{"compound": "amorphous Si2N2O (1.7 NH2/nm², 3.4 OH/nm², 3.4 NH/nm²)", "system": "reaction O-H* + MoCl5 → O-MoCl4* + HCl at a full inhibitor layer of (dimethylamino)trimethylsilane (bound by SiMe3(NMe2) + H* → SiC3H9* + C2H7N; 2.5 per nm²), less one molecule per cell,, 10 Pa gas pressure, 1.18 nm² cell", "method": "transition-state theory on HSE06-D3(BJ)//r2SCAN+rVV10", "remark": "not checked against measurements; its edge-sharing tetrahedra may be unusually reactive; one patch of a glass that a learned potential made; the slab has a lower form; with estimated vibrations", "Ea for desorption of the gaseous product (Arrhenius, 400 °C) [eV]": 0.33, "base-10 logarithm of the product desorption rate constant in s⁻¹ at 400 °C": 10.4}
{"compound": "amorphous Si3N4 with 4.3 NH2 and 4.3 NH per nm²", "system": "reaction N-H* + AlMe2(OiPr) → N-AlMe2* + iPrOH (AlMe2(OiPr) = isopropoxodimethylaluminium), 1.16 nm² cell, gas at 10 Pa", "method": "transition-state theory on r2SCAN+rVV10", "remark": "not checked against measurements; its edge-sharing tetrahedra may be unusually reactive; one patch of a glass that a learned potential made; the slab has a lower form", "Ea for desorption of the gaseous product (Arrhenius, 250 °C) [eV]": 0.85, "log10 of the attempt frequency for desorption of the volatile product in s⁻¹ at 250 °C": 17.4, "base-10 logarithm of the product desorption rate constant in s⁻¹ at 250 °C": 9.2}
{"compound": "a-SiO2 slab with 4.1 surface OH per nm²", "system": "reaction [C2F3O2]* + Ru(tmm)(CO)3 → [C2F3O2]Ru(tmm)(CO)2* + CO (Ru(tmm)(CO)3 = tricarbonyl(trimethylenemethane)ruthenium) at a full inhibitor layer of CF3COOH (bound by CF3COOH + OH* → C2O2F3* + H2O; 3.4 per nm²), 10 Pa gas pressure, 1.45 nm² cell", "method": "transition-state theory on rev-vdW-DF2//r2SCAN+rVV10", "remark": "not checked against measurements; one patch of a glass that a learned potential made; the slab has a lower form; with estimated vibrations", "Ea for desorption of the gaseous product (Arrhenius, 250 °C) [eV]": 0.34, "base-10 logarithm of the product desorption rate constant in s⁻¹ at 250 °C": 11.9}
{"compound": "a-HfO2 slab with 6.7 surface OH per nm²", "system": "reaction O-H* + HfI4 → O-HfI3* + HI at a full inhibitor layer of acetylacetone (enol) (bound by Hacac + OH* → C5H7O2* + H2O; 3.3 per nm²), 10 Pa gas pressure, 1.19 nm² cell", "method": "transition-state theory on ωB97M-V//r2SCAN+rVV10", "remark": "not checked against measurements; a surface atom is drawn up, over an unknown barrier; one patch of a glass that a learned potential made; with estimated vibrations", "Ea for desorption of the gaseous product (Arrhenius, 250 °C) [eV]": 0.31, "base-10 logarithm of the product desorption rate constant in s⁻¹ at 250 °C": 12.5}
{"compound": "a-Al2O3 slab with 7.2 surface OH per nm²", "system": "reaction O-H* + AlMe2(OiPr) → O-AlMe2* + iPrOH (AlMe2(OiPr) = isopropoxodimethylaluminium) at a full inhibitor layer of (dimethylamino)trimethylsilane (bound by SiMe3(NMe2) + H* → SiC3H9* + C2H7N; 2.7 per nm²), less one molecule per cell,, 10 Pa gas pressure, 1.11 nm² cell", "method": "transition-state theory on HSE06-D3(BJ)//r2SCAN+rVV10", "remark": "not checked against measurements; one patch of a glass that a learned potential made; the slab has a lower form; with estimated vibrations", "Ea for desorption of the gaseous product (Arrhenius, 250 °C) [eV]": 0.56, "base-10 logarithm of the product desorption rate constant in s⁻¹ at 250 °C": 12.7, "log10 γ (γ = reaction probability per collision) at 250 °C": 0.0}